Task: estimate the PBE result for wurtzite aluminum phosphide.
Answer: calculated band gap 1.96 eV
In experiments on AlP (F-43m), the band gap is 2.45 eV (300 K, indirect).

Q: What does PBEsol give for tetragonal LaAlPb (I4_1md, No. 109) (in the LaAlGe lattice)?
A: The calculated band gap is 0.00 eV.

Task: estimate the WC result for a sheet of AlN.
Answer: calculated band gap 3.03 eV

Task: estimate the PBE result for GaSe (P63/mmc) (+2% biaxial strain in the (11-20) plane).
Answer: calculated band gap 0.00 eV
As measured, unstrained GaSe (phase not stated) has a band gap of 2.0 eV.

Task: estimate the PBE result for trigonal In3NPAs (P3m1, No. 156) (ε_biax = +3% in the (0001) plane).
Answer: calculated band gap 0.00 eV

Q: What does HSEsol give for kyanite (Al2SiO5) (3 GPa)?
A: The calculated band gap is 7.78 eV.
In the lab, Al2SiO5 (kyanite, P-1) at ambient pressure shows a band gap of 9.4 eV (300 K, normal-incidence specular reflectance).

Q: What does PBE0@PBE give for KO3Br (R3m) (+0.8% uniaxial strain along [1-100])?
A: The calculated band gap is 6.29 eV.

Q: What does r2SCAN+D3(BJ) give for trigonal AlB2N3 (P3m1, No. 156)?
A: The calculated band gap is 0.00 eV.

Task: estimate the r²SCAN result for tetragonal Ba2TiPbO6 (P4mm, No. 99).
Answer: calculated band gap 1.38 eV

Q: What does PW91 give for trigonal In2AlPAs2 (P3m1, No. 156)?
A: The calculated band gap is 0.27 eV.

Task: estimate the PBEsol result for monoclinic YScSi2O7 (C2, No. 5) (ε_biax = +1.6% in the (100) plane).
Answer: calculated band gap 4.64 eV

Task: estimate the RPBE result for hexagonal In2VCS (P-6m2, No. 187).
Answer: calculated band gap 0.00 eV